Simulation summary

Al-Ta co-doped m-ZrO$_{2}$ (P21/c), 6.25 cat% Al and 6.25 cat% Ta, clamped to the polar phase's (001) plane at 0% biaxial strain, in its own lowest orientation, one quasi-random Zr28Al2Ta2O64 cell by HSE06 on r2SCAN+rVV10 geometries (remark: not checked against measurements) → calculated band gap (counting any defect levels) 5.10 eV